Computed values

clean (0001) surface of ruthenium, Mo atom (in ClMoO; bonded to O and Cl, and to 2 Ru of the surface) of reacted MoOCl4 (split into ClMoO (on Ru) and 3 × Cl (on Ru)), surface concentration Γ = 0.99 nm⁻² by PBEsol ΔSCF on r2SCAN+rVV10 geometries (remark: not checked against measurements; other products may be lower; less sure for a transition metal in a compound) -> ΔE_B(Mo 3d5/2) with Φ of the adsorbate-free surface added, referenced to the Mo site bonded to O and 4 Cl in gaseous MoOCl₄ -5.85 eV
diamond cubic Si (No. 227), complex formed by hydrogen at an interstitial site and substitutional platinum, charge 0, spin 1/2, about Cs symmetry, nucleus: H with 1 Pt at 1.62 Å, part of the defect, 1.62 Å from the atom with the most spin by DD-PBE0 on HSE06 geometries -> isotropic component of the ¹H hyperfine tensor -8.64 MHz, electron–nuclear dipolar coupling A_dip of ¹H (A∥ = A_iso + 2A_dip) -1.83 MHz, N↑ − N↓ in the atom's Voronoi cell 0.014 electrons
the gas-phase dissociation FeI2(CO) → FeI(CO) + I by PBE0-D3(BJ)//ωB97X-D3(BJ) (remark: not checked against measurements) -> 0 K bond dissociation energy 2.22 eV
α-quartz SiO₂ (No. 154), complex formed by an oxygen interstitial and hydrogen at an interstitial site, net magnetization 0 μB (q = +1), 1 μB (q = 0), metastable geometry for q = 0 by r²SCAN (remark: a lower electronic state was found; such values missed their lab check) -> E(q = +1, R_eq of q = 0) − E(q = +1, R_eq of q = +1) 2.26 eV, E(q = 0, R_eq of q = +1) − E(q = 0, R_eq of q = 0) 4.67 eV